According to r²SCAN+rVV10, Ta_5 cluster on 1L-MoTe₂ (energetically preferred flat adsorption geometry) (remark: the flat form isn't level) has a shortest Ta-Ta distance within the cluster of 2.49 Å, a shortest distance to a surface Te atom of 2.65 Å, a net Bader charge on the cluster of 1.52 e, a net Hirshfeld spin moment on the cluster of 0.8 μB and an adhesion energy against the free cluster frozen in this shape (positive if bound) of 5.85 eV.